DFT results

transition-state theory on r2SCAN+rVV10 gives the reaction O-H* + Ru(dmbd)(CO)3 → O-Ru(CO)3(dmbd·H)* (Ru(dmbd)(CO)3 = tricarbonyl(2,3-dimethylbutadiene)ruthenium) at a full inhibitor layer of (dimethylamino)trimethylsilane (bound by SiMe3(NMe2) + H* → SiC3H9* + C2H7N; 2.8 per nm²) on amorphous SiO2 with 4.1 OH per nm² (1.45 nm² cell, gas at 10 Pa) (remark: not checked against measurements; a higher saddle may lie on the way; one patch of a glass that a learned potential made; the slab has a lower form; with estimated vibrations) a log10 of the net rate per site in s⁻¹ at 150 °C, ignoring competing reactions of -40.5, a log10 of the net rate per site in s⁻¹ at 250 °C, ignoring competing reactions of -33.4 and a log10 of the net rate per site in s⁻¹ at 350 °C, ignoring competing reactions of -28.7.
transition-state theory on r2SCAN+rVV10 predicts that the reaction Ru(C6H6)(chd·H)* + H2 → RuH(C6H6)(chd·H)* + H* (with that H on an atom that held the fragment) on amorphous Si3N4 with 4.3 NH2 and 4.3 NH per nm², carrying the product of N-H* + Ru(C6H6)(chd) → N-Ru(C6H6)(chd·H)* (1.16 nm² supercell, gas pressure 10 Pa) (remark: not checked against measurements; a lower path may exist; its edge-sharing tetrahedra may be unusually reactive; one patch of a glass that a learned potential made; the precursor's own reaction is doubtful; the product can fall back, so it assumes a further step that takes 1 s; the slab has a lower form; with estimated vibrations) has a log10 of the net rate per site in s⁻¹ at 150 °C, ignoring competing reactions of -5.3, a log10 of the net rate per site in s⁻¹ at 250 °C, ignoring competing reactions of -6.4, a log10 of the net rate per site in s⁻¹ at 350 °C, ignoring competing reactions of -7.1 and a log10 of the net rate per site in s⁻¹ at 450 °C, ignoring competing reactions of -7.6.
transition-state theory on r2SCAN+rVV10 gives the reaction O-H* + MoCl5 → O-MoCl4* + HCl at a full inhibitor layer of methanethiol (bound by MeSH + OH* → CH3S* + H2O; 4.5 per nm²), less one molecule per cell, on amorphous Al2O3 with 7.2×10¹⁴ OH/cm² (1.11 nm² supercell, gas pressure 10 Pa) (remark: not checked against measurements; an unconfirmed saddle; one patch of a glass that a learned potential made; the slab has a lower form; with estimated vibrations) a log10 of the net rate per site in s⁻¹ at 250 °C, ignoring competing reactions of -7.0, a log10 of the net rate per site in s⁻¹ at 400 °C, ignoring competing reactions of -5.7 and a log10 of the net rate per site in s⁻¹ at 550 °C, ignoring competing reactions of -5.1.
transition-state theory on optB88-vdW//r2SCAN+rVV10 predicts that the reaction HfCl4 → HfCl3* + Cl* at a full inhibitor layer of acetic acid (bound by AcOH → C2H3O2* + ½ H2; 6.7 per nm²) on clean Cu(111) surface (1.48 nm² supercell, gas pressure 10 Pa) (remark: not checked against measurements; from a constrained structure, not a true saddle; the inhibitors move aside, over an unknown barrier; the top may be a constrained point on the way into the layer; with estimated vibrations) has a log10 of the net rate per site in s⁻¹ at 150 °C, ignoring competing reactions of 4.2, a log10 of the net rate per site in s⁻¹ at 250 °C, ignoring competing reactions of 4.1 and a log10 of the net rate per site in s⁻¹ at 350 °C, ignoring competing reactions of 2.3.
transition-state theory on r2SCAN+rVV10 predicts that the reaction O-H* + Ru(EtCp)2 → O-Ru(EtCp)* + EtCpH (Ru(EtCp)2 = bis(ethylcyclopentadienyl)ruthenium) at a full inhibitor layer of 3-hexyne (bound by hexyne + H* → C6H11*; 2.5 per nm²) on amorphous HfO2 with 6.7 OH per nm² (1.19 nm² cell, gas at 10 Pa) (remark: not checked against measurements; from a constrained structure, not a true saddle; one patch of a glass that a learned potential made; with estimated vibrations) has a log10 of the net rate per site in s⁻¹ at 150 °C, ignoring competing reactions of -24.9, a log10 of the net rate per site in s⁻¹ at 250 °C, ignoring competing reactions of -20.5 and a log10 of the net rate per site in s⁻¹ at 350 °C, ignoring competing reactions of -17.5.
transition-state theory on rev-vdW-DF2//r2SCAN+rVV10 predicts that the reaction HfCl4 → HfCl3* + Cl* at a full inhibitor layer of 1,2,4-triazole (bound by triazole → C2H3N3*; 2.7 per nm²) on clean W(110) surface (1.48 nm² supercell, gas pressure 10 Pa) (remark: not checked against measurements; the product can fall back, so it assumes a further step that takes 1 s; with estimated vibrations) has a log10 of the net rate per site in s⁻¹ at 150 °C, ignoring competing reactions of 4.0, a log10 of the net rate per site in s⁻¹ at 250 °C, ignoring competing reactions of 3.4 and a log10 of the net rate per site in s⁻¹ at 350 °C, ignoring competing reactions of 0.9.
transition-state theory on rev-vdW-DF2//r2SCAN+rVV10 gives the reaction Ru(chd)(CO)3 → C9H7O3Ru* + H* (by C-H scission; Ru(chd)(CO)3 = tricarbonyl(1,3-cyclohexadiene)ruthenium) on clean Ru(0001) surface (1.01 nm² supercell, gas pressure 10 Pa) (remark: this method missed its lab check on sticking probabilities; a lower path may exist; assumes that the H is carried off; with estimated vibrations) a log10 of the net rate per site in s⁻¹ at 150 °C, ignoring competing reactions of -0.4, a log10 of the net rate per site in s⁻¹ at 250 °C, ignoring competing reactions of 2.1, a log10 of the net rate per site in s⁻¹ at 350 °C, ignoring competing reactions of 3.7 and a log10 of the net rate per site in s⁻¹ at 450 °C, ignoring competing reactions of 4.0.
transition-state theory on optB88-vdW//r2SCAN+rVV10 predicts that the reaction Ru(EtCp)2 → C14H17Ru* + H* (by C-H scission; Ru(EtCp)2 = bis(ethylcyclopentadienyl)ruthenium) at a full inhibitor layer of butanethiol (bound by BuSH + OH* → C4H9S* + H2O; 5.7 per nm²), less one molecule per cell, on (0001) surface of wurtzite CoO bearing 5.7 bridging OH groups per square nanometre, representing cobalt native oxide (1.40 nm² supercell, gas pressure 10 Pa) (remark: not checked against measurements; from a constrained structure, not a true saddle; the final products' energy is unknown; this method nearly closes the oxide's gap; with estimated vibrations) has a log10 of the net rate per site in s⁻¹ at 150 °C, ignoring competing reactions of -30.5, a log10 of the net rate per site in s⁻¹ at 250 °C, ignoring competing reactions of -24.9 and a log10 of the net rate per site in s⁻¹ at 350 °C, ignoring competing reactions of -21.1.